Calculated properties

NiAgAl2 (Fm-3m)
functional: GAM
density of states within about 0.2 eV of the Fermi energy: 0.238 states/eV per atom
avg. Fermi velocity v_F: 10.57 10⁵ m/s
shear modulus (VRH average): 49.98 GPa
polycrystalline Young's modulus (Hill): 132.3 GPa
C11: 151.0 GPa
C12: 112.0 GPa

AlZr5C2 (No. 187)
functional: revTPSS
density of states within about 0.2 eV of the Fermi energy: 0.432 states/eV per atom

D019 Co3Mo, +1% biaxial strain parallel to (0001)
functional: DFT-HSE06
remark: doubtful: the cells may be in different spin or electronic states, so their differences needn't come from the stated change
density of states within about 0.2 eV of the Fermi energy: 0.511 states/eV per atom
spin polarization ratio near the Fermi energy: 19.31 %

AlCoCu (No. 189)
functional: DFT-r2SCAN
density of states within about 0.2 eV of the Fermi energy: 0.343 states/eV per atom
spin polarization ratio near the Fermi energy: 5.08 %
maximum atom-resolved spin moment: 1.532 Bohr magnetons

rock-salt indium monophosphide (No. 225), (001)-plane biaxial strain: -1.5%, cell clamped out of plane
functional: DFT-HSE06
density of states within about 0.2 eV of the Fermi energy: 0.397 states/eV per atom
avg. Fermi velocity v_F: 8.335 10⁵ m/s
E_strained − E_unstrained: 6.192 meV per atom
mean in-plane stress σ_∥ (positive = tensile): -3.295 GPa

Li2PbSn (F-43m)
functional: DFT-PBEsol
density of states within about 0.2 eV of the Fermi energy: 0.366 states/eV per atom
avg. Fermi velocity v_F: 6.236 10⁵ m/s

Mg2Co2Ga3 (C2/m)
functional: DFT (LDA)
density of states within about 0.2 eV of the Fermi energy: 0.576 states/eV per atom

Ga4CuNi5 (No. 123)
functional: SOGGA
density of states within about 0.2 eV of the Fermi energy: 0.469 states/eV per atom